Simulation summary

B<sub>2</sub>H<sub>6</sub> on Ir(111) precovered with 0.25 ML O in fcc sites, (2×2) cell (coverage 0.98 × 10¹⁴ cm⁻², molecular state) was studied in r2SCAN+rVV10 (remark: at best metastable, as a reacted form is lower in r2SCAN+rVV10), where its shortest nonbonded H···Ir distance between adsorbate H and surface Ir equals 2.61 angstrom and its largest change in B-H bond length on adsorption equals 0.012 angstrom.